{"formula": "Mo substituting for Si at the asymmetric 60° grain boundary (-9 3 4)/(-5 -1 20) in C11b MoSi2", "case": "6.63 antisites per square nanometer, most stable of the structures examined", "xc": "RPBE", "remark": "not checked against measurements; a lower structure may exist", "segregation energy from a substitutional site in bulk MoSi2 (negative if bound) (mean per antisite atom) [eV]": -3.16}